compound & space group & system & method & remark & result \\
\hline
Sc5Sb4Te & I4/m, No. 87 & - & SOGGA & - & calculated band gap 0.0 eV \\
TiGe & P213 & - & r2SCAN & - & heat of formation -0.5 eV atom⁻¹ \\
Fe3GaSn2 & P6/mmm, No. 191 & - & PBEsol+DMFT & not the ground state & calculated band gap 0.0 eV \\
SnSi7C3Ge5 & R3m, No. 160 & shear strain of +2.25% between the [1-100] and [11-20] directions & r2SCAN & - & calculated band gap 0.0 eV \\